Simulation summary

compound	symmetry	case	functional	remark	result
cation-deficient rocksalt ZnO with 12.5% In and 6.25% compensating vacancies on the cation sublattice	-	fully relaxed, single Zn₃₉In₆O₄₈ SQS	DFT (r2SCAN)	not checked against measurements	a 4.321 Å
a-InGaZnO (In:Ga:Zn = 2:1:3)	-	O atom (of a hydroxyl; neighbours Ga at 1.94 Å (which has 4 O), Zn at 2.03 Å (4 O), Zn at 2.28 Å (5 O); H at 0.986 Å; 0.99 Å from the defect) at interstitial H (charge -1; as a hydroxyl; nearest metals Zn at 2.4 Å, Ga at 2.4 Å, Zn at 2.4 Å, Zn at 2.7 Å and Ga at 3.1 Å)	HSE06 ΔSCF on r2SCAN geometries	a learned potential made the glass; it may ionize in a larger cell; metals trap two of the electrons, and in HSE06 such forms are almost never as stable as charge +1; without the cell's charged background, about 0.2 eV higher per unit of positive charge	O 1s XPS binding energy shift vs. the mean over O atoms in the defect-free film 1.90 eV
borosilicate glass (Si₃₀B₈O₇₂ model, Si:B = 15:4)	-	one N2 molecule, at one cell's bottleneck, in a ring of 8 Si, 2 B and 10 O atoms, centred 1.86 Å from the nearest atom of the undisturbed glass, closest contact N to O 2.54 Å, at the transition state	r2SCAN+rVV10	the glass is a bond-switching model	highest harmonic frequency of the guest (host atoms fixed) 2490 cm⁻¹; ω_harm of the guest (2nd highest mode, fixed host) 310 cm⁻¹; harmonic wavenumber ν̃ of the 3rd highest guest mode in a rigid glass matrix 250 cm⁻¹; ω_harm of the guest (4th highest mode, fixed host) 160 cm⁻¹; ω_harm of the guest (5th highest mode, fixed host) 90 cm⁻¹
NH2 adsorbed on GaN(0001), with three Cl for every four top Ga atoms	-	coverage 0.95 per nm², intact	r2SCAN+rVV10	distant slab atoms move, so it may depend on the cell's size; the slab has an unscreened polarization field	d_min(N_ads-Ga_surf) 1.93 Å; shortest N-H···Cl hydrogen bond length, from adsorbate H to acceptor Cl 2.38 Å; largest change in d(N–H) from the free to the adsorbed molecule -0.010 Å
gas-phase reaction Ru(cyclo[CHCHCHCHN])(EtCp) + Si(CH3)(OSiH3)3 → Ru(cyclo[CHCHCHCHN])(CH3) + Si(OSiH3)3(cyclo[C(CH2CH3)CHCHCHCH])	-	second reactant: a molecular model of a methyl; surface modeled: a low-k organosilicate	r2SCAN-D4//ωB97X-D3(BJ)	not checked against measurements	enthalpy of the singlet transition state for step 2 of 2 relative to the separated reactants at 298 K 279.5 kJ mol⁻¹
amorphous Si₃N₄ with 4.3 NH₂/nm² and 4.3 NH/nm²	-	band of the rock of NH2 bonded to Si (mixed with the motion of the slab's own bonds; the higher in wavenumber of 2 such; one mode per cell) at the reacting site before the step N-H* + HfCl4 → N-HfCl3* + HCl, cell area 1.2 nm²	rev-vdW-DF2	not checked against measurements; one small patch, and a learned potential made the glass	IR intensity per cell with the field normal to the surface 13 km/mol
a-In-Zn-O (cation ratio In:Zn = 1:1)	-	In atom (bonded to 6 O; 3.91 Å from the defect) at interstitial H (charge +1; as a hydroxyl; nearest metals Zn at 2.2 Å, In at 2.6 Å, In at 2.7 Å, In at 2.7 Å and In at 2.9 Å)	DFT (r2SCAN)	such values missed their lab check, which had only other elements; a learned potential made the glass	indium-115 quadrupolar coupling C_Q 275 MHz; electric field gradient asymmetry parameter 0.66
amorphous SiO2 on amorphous InGaZnO4	-	O atom (bonded to 1 Si at 1.68 Å and 2 In at 2.11 to 2.29 Å; 2.8 Å from the defect's centre; 0.3 Å into the amorphous SiO2 from the interface) at an O vacancy with added Cl (charge +1; 1.5 Å into the amorphous InGaZnO4 from the interface) in a stack	r2SCAN ΔSCF on HSE06 geometries	atoms' shifts narrowly missed their lab check; one small model of the interface; includes this model's interface dipole	core-level shift (CLS) of O 1s from its mean binding energy inside the pristine (defect-free) amorphous InGaZnO₄ 1.90 eV
reaction Ir(C2H4)2(Cp)* + O* → Ir(cyclo[CCHCHCHCH])(C2H4)2* + OH* on Ir(100)	-	-	rev-vdW-DF2	DFT didn't follow the whole path	r(C···H) of the scissile bond in the transition structure 1.34 Å; H···O distance in the TS geometry (bond making) 1.36 Å; transition-state imaginary-mode wavenumber with immobile slab atoms, sign dropped 1261 cm⁻¹; net atomic Bader charges summed over the adsorbate in the transition state -0.63 e; change in forward activation energy on including zero-point energy -0.15 eV
monoclinic O₂Zr	#14	Mg–vacancy complex (Mg(Zr)–V(O)), charge -1, spin 1/2, on the O site with 3 Zr at a mean 2.09 Å, about C1 symmetry, nucleus: O with 4 Zr at 2.12 to 2.27 Å, 4.95 Å from the atom with the most spin	r2SCAN on HSE06 geometries	in a test radical the isotropic part was over 25% off the all-electron value	¹⁷O isotropic hyperfine coupling constant -7.36 MHz; ¹⁷O anisotropic hfi parameter (A∥ − a)/2 -1.22 MHz
SiH₃SiH₂SiH₂ adsorbed on Si-terminated MnP-type RhSi(011) (axes b < a < c) precovered with 8.8 Cl per nm²	-	surface cell area 1.58 nm²	optB88-vdW//rev-vdW-DF2	the same calculation in rev-vdW-DF2 missed its lab check on clean surfaces	formation energy with SiH₄(g) and H₂(g) as reference states -1.28 eV; coverage-induced change in adsorption energy from the clean surface (positive if weaker) 0.26 eV
the first transition state in the aqueous cleavage of the Sn-O bond of Sn(OH)3-OSn(OH)3 (a cluster model of SnO2) by HF2⁻	-	4 further explicit waters, etchant at 1 mol/L, a path on which the metal first binds the new group; at this point: Sn-F forms and H transfer	ωB97M-V/SMD//B3LYP-D4	-	Sn-O Wiberg bond order (bond to the leaving group) 0.39; intrinsic atomic orbital partial charge on the central tin atom 1.96 e; IAO charge on the leaving O -0.85 e; forming-bond Sn–F Wiberg index 0.04